Within DFT-r2SCAN, tetragonal Al6MoZr (P4/mmm, tetragonal) is found to have a Zr 4d electron count per atom (filled states) of 3.7, an occupied Zr 4d band centre relative to E_F of -2.19 eV, a Mo 4d electron count per atom (filled states) of 5.7, an occupied Mo 4d band centre relative to E_F of -2.63 eV, an Al 3p electron count per atom (filled states) of 2.1 and an occupied Al 3p band centre relative to E_F of -3.98 eV. Within r²SCAN+rVV10, orthorhombic C4H16Cl6N2Sn (Pnnm, orthorhombic) is found to have a Sn 5p electron count per atom (filled states) of 1.1, a mean energy of the filled tin 5p states measured from the valence band edge of -2.92 eV, a C 2p electron count per atom (filled states) of 3.1, a mean energy of the filled carbon 2p states measured from the valence band edge of -4.29 eV, a Cl 3p electron count per atom (filled states) of 5.5 and a mean energy of the filled chlorine 3p states measured from the valence band edge of -1.11 eV. monoclinic Ba4I2SnTe (P2/m, monoclinic) was studied in r²SCAN+rVV10, where its Te 5s electron count per atom (filled states) equals 1.9, its occupied Te 5s band centre relative to E_F equals -11.38 eV, its Te 5p electron count per atom (filled states) equals 5.4, its occupied Te 5p band centre relative to E_F equals -3.08 eV, its I 5p electron count per atom (filled states) equals 5.7 and its occupied I 5p band centre relative to E_F equals -4.89 eV. Sc2Mn3Ni (P63/mmc) was studied in DFT-r2SCAN, where its Sc 3d electron count per atom (filled states) equals 2.0, its occupied Sc 3d band centre relative to E_F equals -1.65 eV, its Mn 3d electron count per atom (filled states) equals 5.7, its occupied Mn 3d band centre relative to E_F equals -2.97 eV, its Ni 3d electron count per atom (filled states) equals 8.8 and its occupied Ni 3d band centre relative to E_F equals -2.22 eV. cubic Bi4Ir6O19 (I23, cubic) was studied in DFT-r2SCAN, where its Bi 6s electron count per atom (filled states) equals 1.8, its occupied Bi 6s band centre relative to E_F equals -10.01 eV, its Bi 6p electron count per atom (filled states) equals 1.2, its occupied Bi 6p band centre relative to E_F equals -4.82 eV, its Ir 5d electron count per atom (filled states) equals 6.6 and its occupied Ir 5d band centre relative to E_F equals -4.17 eV. orthorhombic CoGaMg (Pmmm, orthorhombic) was studied in DFT-r2SCAN, where its Co 3d electron count per atom (filled states) equals 8.1, its occupied Co 3d band centre relative to E_F equals -1.50 eV, its Ga 4s electron count per atom (filled states) equals 1.3, its occupied Ga 4s band centre relative to E_F equals -6.38 eV, its Ga 4p electron count per atom (filled states) equals 2.6 and its occupied Ga 4p band centre relative to E_F equals -2.91 eV. Within r²SCAN+U, CrV2O6 (P-1) is found to have a Cr 3d electron count per atom (filled states) of 4.0, a mean energy of the filled chromium 3d states measured from the valence band edge of -3.06 eV, a V 3d electron count per atom (filled states) of 2.9, a mean energy of the filled vanadium 3d states measured from the valence band edge of -4.51 eV, an O 2p electron count per atom (filled states) of 4.8 and a mean energy of the filled oxygen 2p states measured from the valence band edge of -4.14 eV. Within DFT-r2SCAN, SrPt2SnSb (P21/m) is found to have a Pt 5d electron count per atom (filled states) of 9.2, an occupied Pt 5d band centre relative to E_F of -3.55 eV, a Sn 5s electron count per atom (filled states) of 1.5, an occupied Sn 5s band centre relative to E_F of -7.85 eV, a Sn 5p electron count per atom (filled states) of 2.9 and an occupied Sn 5p band centre relative to E_F of -3.38 eV.